First-principles data

At the DFT (r2SCAN) level, Nb4MoCo3 (space group P4/mmm) shows a density of states within about 0.4 eV of the Fermi energy of 1.084 states/eV per atom.
At the hybrid DFT (HSE06) level, Sc2VPO8 (space group I-4m2) (1/1 superlattice) shows an average volume per atom of 11.1 Å3/atom.
According to r²SCAN+SOC, ordered Ca2Pt2Zn0.5Cd0.5 (space group Pmmm) (1/1 superlattice) has a theoretical band gap of 0.00 eV.
According to DFT-PBEsol, C11b Cr2Al has an incompressibility of 200 GPa.
According to GAM, ScInN2 (space group P-421m) (2 + 2 superlattice) has an average volume per atom of 16.3 Å3/atom.
According to DFT-PBEsol, NbPd2 (space group Immm) has a ΔE_f of -0.46 eV per atom.
According to PET-OMat-S (machine-learned potential), ordered Hf0.5Ti0.5Fe2Al (space group P4/nmm) (2/2 superlattice) has an average volume per atom of 13.0 Å3/atom.
At the DFT (r2SCAN) level, PtAg3 (space group Pm-3m) shows an average volume per atom of 16.7 Å3/atom.
At the DFT (LDA) level, TaSeS (space group P3m1) (3/3 superlattice) shows an average volume per atom of 19.3 Å3/atom.
At the DFT (r2SCAN) level, PtMn2Ni2 (space group P4/m) (1 + 1 superlattice) shows a density of states within about 0.4 eV of the Fermi energy of 0.613 states/eV per atom, a spin polarization P close to the Fermi level of -19.92 % and a maximum atom-resolved spin moment of 3.830 Bohr magnetons.
According to hybrid DFT (HSE06), HfNi2Si2 (space group I4/mmm) has a theoretical band gap of 0.00 eV.
At the DFT (r2SCAN) level, TaIr3 (space group P63/mmc) shows a density of 21.13 g/cm3, an average nearest-neighbor distance ⟨d_NN⟩ of 2.740 angstrom, an a-axis length of 5.549 angstrom, a lattice parameter c of 4.465 angstrom and a Ta–neighbour distance averaged over the 12 closest atoms of 2.768 angstrom. Experimentally, TaIr3 (Pm-3m) has a density of 20.6 g/cm³ (approximate).
At the DFT-PBEsol level, VCoIrSi3 (space group R3m) (1/1 superlattice) shows a density of states within about 0.4 eV of the Fermi energy of 0.596 states/eV per atom.
At the v2-sregTM level, Zr2Si (space group P4/nmm) shows a density of states within about 0.4 eV of the Fermi energy of 0.722 states/eV per atom.
At the r²SCAN+rVV10 level, a 2D sheet of TaNbCSe2 (bilayer, 180° twist, Se on top of Nb) (remark: doubtful) shows a work function Φ of 5.18 eV.
According to DFT (LDA), VCr2 (space group I4/mmm) has a theoretical band gap of 0.00 eV.